DFT results

Within r2SCAN+rVV10, the short-circuited Ru(0001)/Pca2_1-Hf0.5Zr0.5O2(111)/Ru(0001) heterostructure (6 cation planes thick, ordered alloy, hcp Ru strained to fit the film, abrupt single-domain model, polarization counted from cubic fluorite, with W in place of the metal of the electrode's first plane at its top interface, polarized toward the top interface, planes counted from the interface that the polarization points away from) (remark: not checked against measurements; the film became distorted at an interface) is found to have a g(EF) for cation layer 1 of 0.083 per eV per cation, a g(EF) for cation layer 2 of 0.0048 per eV per cation, a g(EF) for cation layer 3 of 0.00027 per eV per cation, a g(EF) for cation layer 4 of 0.00034 per eV per cation, a g(EF) for cation layer 5 of 0.0075 per eV per cation and a g(EF) for cation layer 6 of 0.13 per eV per cation.
Within r2SCAN+rVV10, a shorted capacitor of wurtzite Al0.86Sc0.14N (0001) between N-ended TaN(111) electrodes (8 cation planes thick, ordered alloy with zigzag chains of the rarer cation, rock-salt TaN strained to fit the film, abrupt single-domain model, planes counted from the interface that the polarization points away from) (remark: not checked against measurements; an electrode reconstructed) is found to have a g(EF) for cation layer 1 of 0.00021 per eV per cation, a g(EF) for cation layer 2 of 3.7e-05 per eV per cation, a g(EF) for cation layer 3 of 3e-06 per eV per cation, a g(EF) for cation layer 4 of 2.3e-06 per eV per cation, a g(EF) for cation layer 5 of 7.9e-06 per eV per cation and a g(EF) for cation layer 6 of 6.6e-05 per eV per cation.
a wurtzite Al0.75Y0.25N(0001) capacitor with short-circuited Mo(110) electrodes (8 cation planes thick, ordered alloy with zigzag chains of the rarer cation, bcc Mo strained to fit the film, single domain, planes counted from the interface that the polarization points away from) was studied in r2SCAN+rVV10 (remark: not checked against measurements; the electrode is strained by up to 5.1%; an interface reacted), where its g(EF) for cation layer 1 equals 0.044 per eV per cation, its g(EF) for cation layer 2 equals 0.0031 per eV per cation, its g(EF) for cation layer 3 equals 0.00053 per eV per cation, its g(EF) for cation layer 4 equals 7.7e-05 per eV per cation, its g(EF) for cation layer 5 equals 0.00012 per eV per cation and its g(EF) for cation layer 6 equals 0.0013 per eV per cation.
Within r2SCAN+rVV10, an orthorhombic (Pca2_1) Hf0.5Zr0.5O2(001) ferroelectric capacitor with O-terminated IrO2(100) electrodes at zero bias (10 cation planes thick, ordered alloy, rutile IrO2 strained to fit the film, abrupt single-domain model, polarization counted from cubic fluorite, planes counted from the interface that the polarization points away from) (remark: not checked against measurements; the film became distorted at an interface) is found to have a g(EF) for cation layer 1 of 0.055 per eV per cation, a g(EF) for cation layer 2 of 0.0033 per eV per cation, a g(EF) for cation layer 3 of 0.00044 per eV per cation, a g(EF) for cation layer 4 of 2.7e-05 per eV per cation, a g(EF) for cation layer 5 of 2.3e-06 per eV per cation and a g(EF) for cation layer 6 of 1.2e-06 per eV per cation.
the short-circuited Mo(110)/Pca2_1-Hf0.5Zr0.5O2(001)/Mo(110) heterostructure (8 cation planes thick, ordered alloy, bcc Mo strained to fit the film, abrupt single-domain model, polarization counted from cubic fluorite, with Ti in place of the metal of the electrode's first plane at its top interface, polarized away from the top interface, planes counted from the interface that the polarization points away from) was studied in r2SCAN+rVV10 (remark: not checked against measurements), where its g(EF) for cation layer 1 equals 0.11 per eV per cation, its g(EF) for cation layer 2 equals 0.0070 per eV per cation, its g(EF) for cation layer 3 equals 0.00057 per eV per cation, its g(EF) for cation layer 4 equals 4.8e-05 per eV per cation, its g(EF) for cation layer 5 equals 4.7e-05 per eV per cation and its g(EF) for cation layer 6 equals 0.00065 per eV per cation.
Within r2SCAN+rVV10, the short-circuited W(110)/Pca2_1-ZrO2(001)/W(110) heterostructure (8 cation planes thick, bcc W strained to fit the film, abrupt single-domain model, polarization counted from cubic fluorite, with 1 O removed for each outermost cation at its top interface, polarized away from the top interface, planes counted from the interface that the polarization points away from) (remark: not checked against measurements) is found to have a g(EF) for cation layer 1 of 0.34 per eV per cation, a g(EF) for cation layer 2 of 0.015 per eV per cation, a g(EF) for cation layer 3 of 0.0014 per eV per cation, a g(EF) for cation layer 4 of 0.00012 per eV per cation, a g(EF) for cation layer 5 of 4.6e-05 per eV per cation and a g(EF) for cation layer 6 of 0.00045 per eV per cation.
Within r2SCAN+rVV10, the short-circuited Ru(0001)/Pca2_1-ZrO2(111)/Ru(0001) heterostructure (6 cation planes thick, hcp Ru strained to fit the film, abrupt single-domain model, polarization counted from cubic fluorite, polarized from bottom to top, with one O vacancy just above cation plane 4 from the bottom (by its place in the cubic fluorite), on a site that is fourfold in the bulk, one per 46 Å², neutral cell, planes counted from the interface that the polarization points away from) (remark: not checked against measurements) is found to have a g(EF) for cation layer 1 of 0.088 per eV per cation, a g(EF) for cation layer 2 of 0.0054 per eV per cation, a g(EF) for cation layer 3 of 0.018 per eV per cation, a g(EF) for cation layer 4 of 0.26 per eV per cation, a g(EF) for cation layer 5 of 0.10 per eV per cation and a g(EF) for cation layer 6 of 0.12 per eV per cation.
the short-circuited Re(0001)/Pca2_1-ZrO2(111)/Re(0001) heterostructure (6 cation planes thick, hcp Re strained to fit the film, abrupt single-domain model, polarization counted from cubic fluorite, planes counted from the interface that the polarization points away from) was studied in r2SCAN+rVV10 (remark: not checked against measurements), where its g(EF) for cation layer 1 equals 0.046 per eV per cation, its g(EF) for cation layer 2 equals 0.0025 per eV per cation, its g(EF) for cation layer 3 equals 0.00016 per eV per cation, its g(EF) for cation layer 4 equals 0.00033 per eV per cation, its g(EF) for cation layer 5 equals 0.0069 per eV per cation and its g(EF) for cation layer 6 equals 0.10 per eV per cation.
an orthorhombic (Pca2_1) HfO2(001) ferroelectric capacitor with Ti-terminated TiN(111) electrodes at zero bias (8 cation planes thick, rock-salt TiN strained to fit the film, abrupt single-domain model, polarization counted from cubic fluorite, with 1/2 O removed and 1/2 N added for each outermost cation at its top interface, polarized toward the top interface, planes counted from the interface that the polarization points away from) was studied in r2SCAN+rVV10 (remark: not checked against measurements), where its g(EF) for cation layer 1 equals 0.26 per eV per cation, its g(EF) for cation layer 2 equals 0.015 per eV per cation, its g(EF) for cation layer 3 equals 0.0022 per eV per cation, its g(EF) for cation layer 4 equals 0.00077 per eV per cation, its g(EF) for cation layer 5 equals 0.0047 per eV per cation and its g(EF) for cation layer 6 equals 0.059 per eV per cation.